Calculated properties

SnCd2Ag4Mg (R-3m, no. 166) (-1.5% strain applied along the [0001] axis) was studied in GGA-PBE, where its average transverse strain equals 0.416 %.

rutile tin dioxide (under biaxial strain of +2% in the (001) plane) was studied in GW (G0W0 from PBE), where its calculated direct band gap equals 1.649 eV. Experimentally, unstrained SnO2 (rutile, P42/mnm) has a band gap of 3.5 eV.